Simulation summary

r2SCAN ΔSCF on r2SCAN+rVV10 geometries predicts that a surface Zn atom (bonded to 3 O, and to O of the adsorbate; 1.2 Å below the adsorbate-free surface's top heavy atom) beside the adsorbed product of the step O-ZnEt* + H2O → O-Zn(OH)* + C2H6 (earlier: ZnEt2 binds at O-H and loses Et as C2H6) on ZnO(0001) (wurtzite, hydroxylated, 5.6 bridging OH/nm²) (coverage 0.92 per nm²) (remark: its lab check passed, but had no case like this; the slab has an unscreened polarization field; the product may have lower forms) has a final-state (screening) part of the Zn 2p3/2 shift (relative to the substrate's own line) of 0.31 eV.